Task: estimate the PBE result for tetragonal GdPt3Si in P4mm.
Answer: bulk elastic modulus 153 GPa